Computed values

1. C8H12N4 [#2], -2.4% uniaxial strain parallel to [001]: vdW-DF-cx m_e* 4.24 mₑ
2. Cs2ScAlC4O12 [#2]: SCAN m_e* 1.91 mₑ
3. C5H6N2O5 [#2]: r2SCAN+D3(BJ)-ATM (remark: doubtful) m_e* 6.57 mₑ
4. strontium hafnium oxide Sr4Hf3O10 [#139], at 15 GPa: rSCAN m_e* 0.48 mₑ
5. C9H5N [#2]: HSE06+D3(BJ) (remark: doubtful) m_e* 1.95 mₑ
6. sodium gallium bromide Na4GaBr5 [#12]: PBEsol m_e* 0.70 mₑ
7. ordered Hg0.2Mg0.8S [#82], under uniaxial strain of +4.5% in the [110] direction, other dimensions fixed: PBEsol m_e* 0.25 mₑ
8. SnSi5 [P2/c]: r2SCAN m_e* 0.28 mₑ
9. KYSiSe2S2 [#4]: HSE06 (remark: doubtful) m_e* 1.38 mₑ
10. SnZn5S3TeSe2 [#8]: WC m_e* 0.25 mₑ
11. HfSn3S6Se2 [#156]: SOGGA m_e* 0.50 mₑ
12. LiNbO3-type MgTiO3 [R3c], +0.75% uniaxial strain along [1-100]: PBEsol (remark: doubtful: two programs disagree under PBEsol) m_e* 1.82 mₑ